First-principles data

Q: What does DFT-r2SCAN give for the neutral Li<sub>i</sub> defect in RbMgBiCl<sub>6</sub> (space group #149) (27-atom cell)?
A: The theoretical widest gap near the Fermi level is 1.974 eV and the theoretical gap between filled and empty levels is 1.528 eV.

Task: estimate the DFT-PBEsol result for the In<sub>Si</sub> defect in Zr<sub>2</sub>MoSi<sub>2</sub> (space group #127) (1 in 12).
Answer: substitution energy 2.52 eV

Q: What does r²SCAN+D3(BJ)-ATM give for the neutral V<sub>Zn</sub> defect (site 3 of 5) in MgCd<sub>2</sub>Zn<sub>5</sub>O<sub>8</sub> (space group #6) (32-atom cell)?
A: The net spin moment of the cell is 2 μB and the largest spin moment on one atom is 0.502 μB.

Task: estimate the r²SCAN+D3(BJ) result for a neutral W-on-V antisite (site 2 of 2) in TaWV2S8 (space group P3m1) (36-atom cell, from the pure elements) (remark: doubtful: it includes the strain energy of another functional's geometry).
Answer: defect formation energy 0.69 eV

Task: estimate the DFT-PBEsol result for the (010) surface of SnSi2Ge3 (space group Cmc21) (10.5 Å film, hydrogen-capped).
Answer: surface energy relative to the bulk and H2 molecules 0.213 J/m²

Task: estimate the DFT-HSE06 result for the Na<sub>Ba</sub> defect (12-fold site) in Ba<sub>3</sub>Ti<sub>4</sub>O<sub>9</sub> (space group #166) (1 in 6).
Answer: net spin moment of the cell 7 μB and largest spin moment on one atom 0.735 μB

Task: estimate the HISS result for the (100) Na<sub>2</sub>PdH<sub>4</sub> surface (space group #139) (13.1 Å film).
Answer: theoretical band gap 3.92 eV

Task: estimate the DFT-r2SCAN result for the neutral Ti<sub>Y</sub> defect (site 1 of 2) in Y<sub>3</sub>TiGa<sub>12</sub> (space group #123) (32-atom cell).
Answer: density of states within about 0.4 eV of the Fermi level 0.401 states/eV per atom

Q: What does N12 give for the (110) surface of WSb2S (space group C2/m) (6.3 Å film)?
A: The density of states within about 0.2 eV of the Fermi level is 0.424 states/eV per atom.

Q: What does DFT-PBEsol give for Ag<sub>8</sub>Cu (space group #162)?
A: The lowest optical phonon at the zone centre (negative if imaginary) is 64.02 cm⁻¹.

Task: estimate the r²SCAN+D3(BJ) result for Mo<sub>3</sub>S<sub>5</sub>Te (space group #8).
Answer: volume 19.3 Å³ per atom

Q: What does DFT-r2SCAN give for Zr<sub>4</sub>NiGa (space group #97)?
A: The density of states within about 0.4 eV of the Fermi level is 1.060 states/eV per atom.

Task: estimate the DFT-r2SCAN result for the neutral V<sub>Hf</sub> defect (next to 2 Ga, 2 Hf and 10 Zn) in Hf<sub>2</sub>Zn<sub>3</sub>Ga (space group #25) (36-atom cell).
Answer: mean outward shift of the defect site's first shell of neighbours -0.014 Å and largest shift of a host atom 0.144 Å

Q: What does HSE03 give for the (100) Cs<sub>2</sub>CaCl<sub>2</sub>I<sub>2</sub> surface (space group #139) (5.4 Å film)?
A: The electron affinity is 1.45 eV.

Q: What does DFT-PBEsol give for the Cu<sub>Ge</sub> defect in A15 Mo<sub>3</sub>Ge (1 in 8)?
A: The lattice constant a is 4.901 Å, the mean distance from the doped site to its 12 nearest neighbours is 2.722 Å and the change in volume per atom is -0.402 %.

Task: estimate the DFT-HSE06 result for TaMoRuCo<sub>5</sub> (space group #38).
Answer: theoretical band gap 0.00 eV